Simulation summary

Compound  Symmetry  Functional  λ  Conduction-electron mean free path at 300 K [nm]
monoclinic C1 Ta1 V1  P21/m, #11  DFT-r2SCAN  0.196  11.23